We ran r2SCAN+rVV10 on rhombohedral K3Sc3US8 (#166) and found that its net spin moment is 0.00 Bohr magnetons per atom.
We ran r2SCAN+U+rVV10 on tetragonal MoO(PO4) (#85) and found that its average net Bader charge per Mo atom is 2.72 e, its average net Bader charge per P atom is 3.91 e and its average net Bader charge per O atom is -1.33 e.
We ran DFT-r2SCAN on monoclinic La3Ni4Cu2 (#12) and found that its reflectance (λ = 450 nm) is 54 %, its reflectance (λ = 550 nm) is 55 %, its reflectance (λ = 633 nm) is 55 % and its reflectance (λ = 650 nm) is 56 %.
When monoclinic Ag2CuMnF8 (#5) is calculated with r2SCAN+U, the average net Bader charge per Ag atom is 1.08 e, the average net Bader charge per Cu atom is 1.45 e, the average net Bader charge per Mn atom is 2.04 e and the average net Bader charge per F atom is -0.71 e.